DFT results

Crystal; Symmetry; System; Functional; Remark; Result
trigonal ZnCdSSe; P3m1; -; PBE+D3; -; "isotropic shear modulus μ (Hill approximation) 19.02 GPa; polycrystalline Young's modulus (Hill) 52.04 GPa; elastic modulus C11 87.56 GPa; elastic modulus C12 51.37 GPa; elastic modulus C13 49.89 GPa"
trigonal In3P2As; P3m1; -; DFT-PBE; -; lowest optical phonon frequency at Γ (imaginary shown as negative) 40.92 1/cm
TiZrSe4; -; isolated sheet, biaxial strain ε_∥ = +1.6%; GFN1-xTB (tight binding); -; "Fermi-level density of states 0.328 states/eV per atom; strain-induced change in total energy 2.651 meV per atom; average in-plane stress σ_2D (+ tensile, − compressive) 0.705 N/m"
Ta2Ti2Si3Ge; Pm; -; DFT-PBEsol; -; calculated E_gap 0.0 eV
B2 ZnAg; -; uniaxial [110] strain of +1.5%; MACE-MPA-0 (machine-learned potential); -; "strain-induced change in total energy 0.475 meV per atom; axial stress under uniaxial loading (tensile positive) 0.670 GPa"
rhombohedral Al2Zr5C3; R-3m; (0001) biaxial strain, ε_∥ = -4.5%, ε_⊥ = 0; vdW-DF-cx; -; electronic DOS in a window of about ±0.2 eV centered on the Fermi energy 0.379 states/eV per atom
orthorhombic MoNbN2; Pmm2; -; r2SCAN+rVV10; -; electronic DOS in a window of about ±0.2 eV centered on the Fermi energy 0.379 states/eV per atom
ReSTe; R3m; -; LDA+SOC; doubtful: it includes the strain energy of another functional's geometry; enthalpy of formation -0.1 eV per atom